a-InGaZnO<sub>4</sub> (low density, 5.53 g/cc), Ga atom (neighbours O at 1.82, 1.83 and 1.87 Å; H at 1.64 Å; nearest metal Ga at 3.11 Å; 1.64 Å from the defect) at an O vacancy holding two H (charge 0; as two H on metals; the missing O was bonded to 3 In and 1 Ga; nearest metals Ga at 1.9 Å, In at 2.3 Å, In at 2.4 Å, In at 2.8 Å and Zn at 3.3 Å); LAK ΔSCF on r2SCAN geometries (remark: not checked against measurements; a learned potential made the glass; includes a lasting rearrangement of the glass); Ga 2p chemical shift in binding energy, referenced to the average of all Ga sites in the defect-free film -0.12 eV
an O vacancy with added H near the interface of monoclinic HfO2(001) on amorphous SiO2, 0.7 Å into the monoclinic HfO2 from interface 1; DFT-r2SCAN (remark: one site in one model; the defect moves or rebonds away from this site; its rebonding leaves an atom further out short of a bond; includes a wider rearrangement of the stack; not checked against measurements); binding energy (positive if bound) relative to interstitial H 4.7 Å into the monoclinic HfO2 (Fermi level at the CBM of monoclinic HfO2) 1.23 eV
a-In–Ga–Zn–O with cation ratio In:Ga:Zn = 1:4:1, O atom (neighbours Ga at 1.86 Å (which has 3 O), Zn at 2.00 Å (4 O), Zn at 2.05 Å (5 O), In at 2.13 Å (5 O); 3.58 Å from the defect) at an O vacancy holding one H (charge 0; as H on metal; the missing O was bonded to 1 In and 2 Ga; nearest metals Ga at 1.7 Å, Ga at 1.9 Å, In at 2.4 Å, Ga at 3.4 Å and Zn at 3.5 Å); DFT-r2SCAN (remark: a learned potential made the glass; it may ionize in a larger cell; this form is never the stable one in HSE06); N<sub>s</sub>↑ − N<sub>s</sub>↓ in the atom's PAW sphere 0.008 electrons; p-projected spin density integrated over the atomic PAW sphere 0.042 electrons
the reaction H2* → 2 H* on Al-terminated γ-TiAl(110) precovered with 13.9 N per nm², 1.37 nm² cell; rev-vdW-DF2 (remark: this method missed its lab check on clean surfaces' barriers; the surface itself rearranges; the layer rearranges into a lower form than its reference; an adsorbed state may be short-lived; the layer has a lower arrangement that the search missed; counts from the reactant's rearranged layer; the top may be too high, as its layer is in a higher form than the reactant's; may include a further rebuilding of the surface; a lower path may have been missed); E<sub>TS</sub> − E<sub>IS</sub>, with the adsorbed reactant as initial state 0.52 eV
amorphous indium zinc oxide with an atomic In:Zn ratio of 1:5, Zn atom (bonded to 4 O; 2.54 Å from the defect) at interstitial H (charge -1; as a hydroxyl; nearest metals Zn at 2.4 Å, Zn at 2.4 Å, Zn at 2.5 Å, Zn at 2.6 Å and Zn at 2.6 Å); DFT-r2SCAN (remark: not checked against measurements; a learned potential made the glass; it may ionize in a larger cell; metals trap two of the electrons, and in HSE06 such forms are almost never as stable as charge +1; includes a lasting rearrangement of the glass; without the cell's charged background, about 0.2 eV higher per unit of positive charge; with the core hole its sign may differ); initial-state zinc 1s core-electron binding energy minus its mean value in the film without defects 0.26 eV; initial-state ΔBE(Zn 1s) vs. the same atom without the defect 0.12 eV
PdSi (Pnma), free-standing 0.57 nm diameter [010] nanowire, 6 atoms per repeat, as Pd3Si3; PBEsol on rescaled r2SCAN geometries (remark: not checked against measurements); energy ΔE above the bulk crystalline phase (T = 0 K) 1.171 eV/atom; energy relative to bulk, normalised to the nominal surface area (T = 0 K) 1.84 J m-2
sapphire (Al<sub>2</sub>O<sub>3</sub>), substitutional Ca impurity at the Al site next to a H interstitial, charge +2, spin 1, about C1 symmetry, nucleus: O with 3 Al at 1.87 to 1.97 Å, 1 O at 2.14 Å and 1 Ca at 2.16 Å, 5.79 Å from the atom with the most spin; r2SCAN on HSE06 geometries; eQV_zz/h at the ¹⁷O nucleus -6.31 MHz; site spin magnetisation (Voronoi-cell integration) 0.423 electrons
hafnium zirconium oxide HfZrO<sub>4</sub> (Pc), substitutional Rh impurity at the Hf site, polar orthorhombic phase, Hf and Zr in alternate (001) planes, charge -2, spin 1/2, about C1 symmetry, nucleus: O with 2 Zr at 1.96 to 2.05 Å and 1 Rh at 2.26 Å, 2.26 Å from the atom with the most spin; DFT-HSE06; smallest-magnitude principal value of the ¹⁷O hyperfine tensor -50.8 MHz; intermediate-magnitude principal value of the ¹⁷O hyperfine tensor -51.1 MHz; largest-magnitude principal value of the ¹⁷O hyperfine tensor -92.4 MHz; core spin-polarisation contribution to A<sub>iso</sub>(¹⁷O) 10.8 MHz
Sb_5 on TiN(111):F, with F in all sites of the next N layer, most stable structure located, not reacted with the substrate; r2SCAN+rVV10 (remark: this method missed its lab check; an idealized termination); average binding energy per atom of the supported cluster, free-atom reference (positive = bound) 2.23 eV; fragmentation energy into adsorbed clusters of 3 and 2 atoms 2.43 eV
cubic Y2O3 (Ia-3), Al on Y's site next to Si on Y's site, charge 0, spin 1/2, on the Y site with 6 O at a mean 2.28 Å and the Y site with 6 O at a mean 2.28 Å, about C1 symmetry, nucleus: Y with 6 O at 2.22 to 2.79 Å, 3.91 Å from the atom with the most spin; DFT-HSE06 (remark: hardly checked against measurements for such a metal; this charge is never the stable one; the orbital term is left out, and may be large; the isotropic part lacks core polarization); ⁸⁹Y Fermi contact coupling a<sub>iso</sub> -68.3 MHz; ⁸⁹Y dipolar hyperfine coupling constant T (A∥ = A<sub>iso</sub> + 2T) -5.11 MHz
the reaction RuO(dmpd)* → RuO* + dmpd* on Ru(0001), dmpd: 2,4-dimethylpentadienyl; harmonic transition-state theory on optB88-vdW//rev-vdW-DF2 (remark: the same calculation in rev-vdW-DF2 missed its lab check on barriers; close to its periodic image, so may depend on the cell's size; the barrier may be far too high, as the path may not begin at the reactant's lowest pose; the saddle is mainly another motion than the bond's breaking); log10 k<sub>fwd</sub> (s⁻¹) at 200 °C 3.6; log10 k<sub>fwd</sub> (s⁻¹) at 300 °C 5.2; log10 k<sub>fwd</sub> (s⁻¹) at 400 °C 6.3; log10 of the reverse reaction rate per site in s⁻¹ at unit coverages and 300 °C 4.7
wurtzite AlN (P63mc), Co on Al's site, charge +1, 5 unpaired electrons, no free-carrier scattering, 1e20 defects/cm³, averaged over directions; HSE06 (partly with r2SCAN force constants) + T-matrix and Boltzmann transport (remark: the same calculation in r2SCAN missed its lab check on dopants that give free carriers; the defect's scattering is probably a little low; leaves out scattering by the defect's spin or reorientation); κ<sub>lat</sub>(200 K) 308 W/m·K; κ<sub>lat</sub>(400 K) 142 W/m·K; κ<sub>lat</sub>(600 K) 95.5 W/m·K
the reaction Ni(cyclo[CCHCHCHCH])(CH2CHCH2)* → Ni(CH2CHCH2)* + cyclo[CCHCHCHCH]* on Al-terminated Ni2Al3(10-11); RPBE//rev-vdW-DF2 (remark: this method puts whole depositions too far uphill; an adsorbate's ring lies on the surface, and has nearly left its metal); reaction energy with each species adsorbed separately -0.46 eV
hydroxyl-covered anatase TiO<sub>2</sub>(001) with a terminal OH density of 4.7 × 10¹⁴ cm⁻², Zr atom (in C8H26N4Zr; bonded to 4 N, and to 2 O of the surface) of reacted Zr(NMe2)4 (turned into C8H26N4Zr (with H2 from the slab, on O)), adsorbed at a surface density of 0.78 × 10¹⁴ per cm²; r2SCAN on r2SCAN+rVV10 geometries (remark: the real surface's full reconstruction is left out; other products may be lower); net Bader charge of the zirconium atom in the ground state 2.49 e; Q<sub>Bader</sub> of Zr (final state, incl. core-hole charge) 2.44 e; Bader electron gain ΔN of the adsorbate in response to core ionization (overestimates the transferred charge) 0.27
the reaction CH4* → CH3* + H* on Al-terminated Al3Ta(110) precovered with 8.6 CH3 per nm², 1.4 nm² cell; harmonic transition-state theory on RPBE//rev-vdW-DF2 (remark: the layer has a lower arrangement that the search missed; the layer rearranges into a higher form than its reference, and a lower one may exist); log10 k<sub>fwd</sub> (s⁻¹) at 200 °C -23.5; log10 k<sub>fwd</sub> (s⁻¹) at 300 °C -17.7; log10 k<sub>fwd</sub> (s⁻¹) at 400 °C -13.7; log₁₀ of the reaction probability per gas-surface collision at 300 °C, without blocking by the layer -30.9
monoclinic Bi1 Sb1 Te3 (P2/m), substitutional P impurity at the Te site, ordered-alloy host, defect on the 2n Wyckoff position with 1 Sb and 2 Bi neighbours (mean distance 3.04 Å); DD-RSH-CAM; P–Sb nearest-neighbour bond length for charge -1 2.61 angstrom; P dopant offset from the lattice site at q = -1 0.19 angstrom